| crystal | case | method | remark | result |
|---|---|---|---|---|
| additional calcium atom in an a-C:H matrix with 36 atomic percent hydrogen | q = +2, ensemble mean over amorphous models, lowest-energy site in each | DFT (r2SCAN) | the glass is a bond-switching model | net Bader charge of Ca 1.51 e; spin moment of the whole cell (N↑ − N↓) 0 μB |
| one Ca atom on free-standing graphene with a six-atom hole (one ring) whose 6 rim atoms each carry one H | where it lands | r2SCAN+rVV10 | - | net Bader charge of Ca 1.07 e; atomic moment of calcium by Hirshfeld analysis 0.41 μB; spin moment of the whole cell (N↑ − N↓) 0 μB; shortest Ca-C distance 2.46 angstrom |